- TaCl5 adsorbed on bare rutile TiO2(110), coverage 0.87 per nm², intact: HSE06-D3//r²SCAN+rVV10 (remark: not checked against measurements; depends on the slab's thickness; at best metastable, as a reacted form is lower in r2SCAN+rVV10) adsorption energy (negative if bound) -1.15 eV
- SiHCl3 adsorbed on the Cp-precovered, Co/Si-terminated CoSi(100) surface (1.9 Cp/nm²), supercell area of 1.56 nm²: optB88-vdW//rev-vdW-DF2 (remark: the same calculation in rev-vdW-DF2 missed its lab check on clean surfaces) adsorption energy (negative if bound) -0.80 eV
- trisilylamine adsorbed on hydroxylated hexagonal La2O3(0001), with 10.0 OH per nm², adsorbed as the whole molecule, 0.83 per square nanometre: ωB97M-V//r²SCAN+rVV10 (remark: not checked against measurements; one of several forms of this termination; the surface is metastable, as it has a lower form; a bond of the surface opens) adsorption energy (negative if bound) -1.27 eV
- atomic N adsorbed on α-cristobalite SiO2(101) with 4.9 OCH3 per nm², coverage 0.61 per nm²: RPBE-D3//r²SCAN+rVV10 (remark: not checked against measurements; at best metastable, as a reacted form is lower in r2SCAN+rVV10) adsorption energy (negative if bound) -0.08 eV, adsorption energy (against half a free N2 molecule) 4.98 eV
- CO2 on Rh(100): r²SCAN+rVV10//rev-vdW-DF2 (remark: the same calculation in rev-vdW-DF2 missed its lab check) adsorption energy (negative if bound) -0.75 eV, formation energy (against H2O(g), CH4(g) and H2(g)) 1.57 eV
- PH3 adsorbed on Cu(100), with half a layer of Cl in fourfold hollows (c(2×2)), coverage 0.99 per nm², intact: rev-vdW-DF2 (remark: not checked against measurements) adsorption energy (negative if bound) -0.17 eV
- adsorbed NO on Ru(0001) with preadsorbed Cl at 5.9 atoms/nm², supercell area of 1.02 nm²: rev-vdW-DF2 (remark: this method missed its lab check on clean surfaces) adsorption energy (negative if bound) -2.65 eV, change in adsorption energy from the clean surface (positive if weaker) 0.22 eV
- CH3 adsorbed on the Mo(321) surface with 7.2 preadsorbed CH3 per nm², supercell area of 1.11 nm²: rev-vdW-DF2 (remark: this method missed its lab check on clean surfaces; the search may have missed a lower arrangement of the layer) adsorption energy (negative if bound) -2.34 eV, change in adsorption energy from the clean surface (positive if weaker) 0.48 eV